First-principles data

Formula	Symmetry	System	Theory	Remark	Result
Cd3ZnTe4	Amm2, no. 38	-3% uniaxial strain along [100]	r²SCAN	-	strain energy Es 4.362 meV/atom; stress along the uniaxial loading direction (positive for tension) -1.401 GPa
CsRb2K3TeS2Se3	P1	-	HSE	-	cell volume per atom 39 Å3/atom
KBaBiI6	P312	-	GGA-PBEsol	doubtful	hole conductivity effective mass (directional harmonic mean) 1.739 m₀
Cd4MgS5	I-4m2, no. 119	-	r²SCAN	without LO-TO splitting	highest Γ-point phonon frequency 362 cm-1